GFN1-xTB (tight binding) predicts that Ga4Al2SbAs5 (space group P3m1) has an elastic stiffness constant C44 of 20.95 GPa, a Poisson's ratio (Voigt–Reuss–Hill average) of 0.353, a Vickers hardness (empirical model) of 2.901 GPa, a longitudinal sound speed in the polycrystalline material of 4.216 km/s, an isotropic aggregate V_S of 2.007 km/s and a θ_D from the mean sound velocity of 232.8 K.
RPBE predicts that Zr₃WN₄ (space group P6̄m2) has an electronic density of states near the Fermi level (within about 0.2 eV) of 0.395 states/eV per atom.
DFT-PBE predicts that 19H-carborundum (space group P3m1) (+1% biaxial strain in the (10-10) plane, other dimensions held) has an average electron effective mass of 0.40 m_0. Experiment gives unstrained SiC (phase not stated) an electron mass of 0.6 m_e.
DFT-r2SCAN gives HfW2TaSi4 (space group Pm) a volume per atom of 15 Å³ per atom.
PET-OMat-S (machine-learned potential) predicts that TaZrSe₄ (space group P3̄m1) (remark: doubtful: it includes the strain energy of another functional's geometry) has an E_f of -1.0 eV/atom.
PBE+D3(BJ) predicts that HfSSe (space group R3m) has a min. optical phonon freq. at Γ (imag. as negative) of 95.76 1/cm.
DFT-PBE predicts that Li2SiO3 (space group Cmc21) (-0.8% biaxial strain in the (100) plane) has a hole effective mass m_h* harmonically averaged over directions of 2.267 m_0.
DFT-PBEsol predicts that V₄CrN₅ (space group I4/m) has a volume per atom of 8 Å³ per atom.